When a neutral platinum interstitial in Pt3S2Se2Te2 [C2/m, #12] (supercell size: 27 atoms) is calculated with r²SCAN+D3(BJ), the density of states within about 0.4 eV of the Fermi level is 0.265 states/eV per atom.
When a neutral zirconium-site vacancy (site 1 of 3) in Zr3NbAl12 [P4mm, #99] (supercell size: 64 atoms) is calculated with GGA-PBEsol, the density of states within about 0.4 eV of the Fermi level is 0.302 states/eV per atom.
We ran BEEF-vdW on a neutral copper antisite on the rhodium site (next to 4 Al and 4 Cu) in Rh4CuAl3 [Pmmm, #47] (supercell size: 32 atoms) and found that its density of states within about 0.4 eV of the Fermi level is 0.331 states/eV per atom.
When Hf2Te3 [R-3] is calculated with HSE, the density of states within about 0.4 eV of the Fermi level is 0.360 states/eV per atom.
We ran HISS on a neutral tungsten-site vacancy (site 2 of 2) in Nb3W4 [R3, #146] (supercell size: 35 atoms) and found that its density of states within about 0.4 eV of the Fermi level is 0.567 states/eV per atom.
When a neutral platinum interstitial in Ba2Pt6GaGe [R-3m, #166] (supercell size: 30 atoms) is calculated with BEEF-vdW, the density of states within about 0.4 eV of the Fermi level is 0.405 states/eV per atom.
When a gold atom occupying a palladium lattice site in YScPd [Pnma, #62] (substituted fraction x = 1/8) is calculated with r²SCAN, the density of states within about 0.4 eV of the Fermi level is 1.003 states/eV per atom.
When a tungsten atom occupying a niobium lattice site in Zr2NbSi2 [P4/mbm, #127] (substituted fraction x = 1/6) is calculated with r²SCAN+rVV10, the density of states within about 0.4 eV of the Fermi level is 0.415 states/eV per atom.
We ran optB88-vdW on LaIrAl [Pnma, #62] and found that its density of states within about 0.4 eV of the Fermi level is 0.598 states/eV per atom.
When Cl substituting for Se (site 1 of 2) in MgScSe2 [R3m] (1 in 14) is calculated with LDA, the density of states within about 0.4 eV of the Fermi level is 0.515 states/eV per atom.
When a ruthenium atom occupying an iridium lattice site (6-fold site) in Ir3Ni5Si8 [Cm, #8] (substituted fraction x = 1/6) is calculated with GGA-PBEsol, the density of states within about 0.4 eV of the Fermi level is 0.232 states/eV per atom.
When Ca4Ga8Sn3Ge [I4/mmm, #139] is calculated with AM05, the density of states within about 0.4 eV of the Fermi level is 0.457 states/eV per atom.
When an indium atom occupying a gallium lattice site (next to 2 Co and 3 Ga) in LaCoGa6 [P4/mmm, #123] (substituted fraction x = 1/24) is calculated with HISS, the density of states within about 0.4 eV of the Fermi level is 0.246 states/eV per atom.
We ran HSE12s on Ba2AgZn3Sn4 [P-4m2, #115] and found that its density of states within about 0.4 eV of the Fermi level is 0.289 states/eV per atom.
We ran HSE on a neutral tantalum-site vacancy (next to 12 Cr, 3 Ga and 1 Ta) in Ta3Cr8Ga [P3m1, #156] (supercell size: 36 atoms) and found that its density of states within about 0.4 eV of the Fermi level is 0.602 states/eV per atom.
We ran GGA-PBEsol on a hafnium atom occupying a tantalum lattice site in TaWN2 [Cmc2_1, #36] (substituted fraction x = 1/8) and found that its density of states within about 0.4 eV of the Fermi level is 0.379 states/eV per atom.
We ran AM05 on a molybdenum atom occupying a tungsten lattice site in W2Cr2CN3 [P-6m2, #187] (5.56% Mo doping) and found that its density of states within about 0.4 eV of the Fermi level is 0.566 states/eV per atom.
When Rb2NaMgF6 [Fm-3m, #225] is calculated with v2-sregTM, the density of states within about 0.4 eV of the Fermi level is 1.421 states/eV per atom.
When NbW3Se5Te3 [Cm, #8] is calculated with HSE, the density of states within about 0.4 eV of the Fermi level is 0.322 states/eV per atom.
We ran rev-vdW-DF2 on Y3Ni8Ag [R3m, #160] and found that its density of states within about 0.4 eV of the Fermi level is 0.845 states/eV per atom.
When a silicon atom occupying an aluminum lattice site (site 2 of 3) in MnAl6 [Cmcm, #63] (4.17% Si doping) is calculated with r²SCAN, the density of states within about 0.4 eV of the Fermi level is 0.305 states/eV per atom.
When Ti3WGeSi7 [P2, #3] is calculated with HSE, the density of states within about 0.4 eV of the Fermi level is 0.228 states/eV per atom.
We ran GGA-PBEsol on a rhenium atom occupying a vanadium lattice site in CsCl-type VRu (substituted fraction x = 1/16) and found that its density of states within about 0.4 eV of the Fermi level is 1.291 states/eV per atom.
When La2Rh4GaSn3 [P-4m2, #115] is calculated with r²SCAN, the density of states within about 0.4 eV of the Fermi level is 0.663 states/eV per atom.
When a silicon atom occupying an aluminum lattice site in Fe2ZnAl [P4/mmm, #123] (substituted fraction x = 1/8) is calculated with GGA-PBEsol, the density of states within about 0.4 eV of the Fermi level is 0.771 states/eV per atom, the spin polarisation near the Fermi level is -58.27 %, the net spin moment of the cell is 31.35 μB and the largest spin moment on one atom is 2.048 μB.
We ran r²SCAN on CoB [Pnma, #62] and found that its density of states within about 0.4 eV of the Fermi level is 0.350 states/eV per atom, its shear modulus (Hill average) is 163.5 GPa, its Young's modulus (Hill average) is 420.3 GPa, its Poisson's ratio (Hill average) is 0.285, its longitudinal speed of sound in a polycrystal is 8.424 km/s and its transverse speed of sound in a polycrystal is 4.619 km/s.
When a silicon atom occupying an aluminum lattice site in NbPd2Al [P4/mmm, #123] (substituted fraction x = 1/8) is calculated with HSE12s (remark: doubtful: the average over energy may be far from the value at the Fermi level itself, and can even change the other way), the density of states within about 0.4 eV of the Fermi level is 0.505 states/eV per atom.
We ran GGA-PBEsol on a nickel atom occupying a manganese lattice site (next to 2 Ir and 10 Mn) in Mn5Ir [P-62m, #189] (substituted fraction x = 1/30) and found that its density of states within about 0.4 eV of the Fermi level is 1.199 states/eV per atom.
We ran GGA-PBEsol on ScTi5Co6 [C2/m, #12] and found that its density of states within about 0.4 eV of the Fermi level is 1.035 states/eV per atom, its spin polarisation near the Fermi level is 10.22 % and its largest spin moment on one atom is 0.688 μB.
We ran SCAN on a strontium atom occupying an yttrium lattice site in cubic Laves phase YCo2 (25% Sr doping) (remark: doubtful: the cells may differ in a second way, such as a distortion that only some of them made, so their differences needn't come from the stated change) and found that its density of states within about 0.4 eV of the Fermi level is 0.759 states/eV per atom, its spin polarisation near the Fermi level is -56.04 %, its net spin moment of the cell is 8.99 μB and its largest spin moment on one atom is 1.471 μB.
When a neutral gallium-site vacancy (next to 1 N) in InGa2N2As [P3m1, #156] (supercell size: 24 atoms) is calculated with LDA, the density of states within about 0.4 eV of the Fermi level is 0.183 states/eV per atom.
We ran N12 on a manganese atom occupying a cobalt lattice site (site 2 of 2) in Co2NiCuAl4 [Pmm2, #25] (substituted fraction x = 1/8) and found that its density of states within about 0.4 eV of the Fermi level is 0.474 states/eV per atom.